Computed values

r²SCAN+D3(BJ) predicts that C10H10Fe (P21/c, #14) (at 3 GPa) has a calculated smallest direct gap of 3.096 eV.